wurtzite gallium nitride [P6_3mc], defect pair of a F interstitial and a S atom occupying a N lattice site, Cs geometry, charge q = 0 / RPBE at r²SCAN's lattice / mean F–Ga distance (defect F to 2 Ga neighbours) 2.016 Å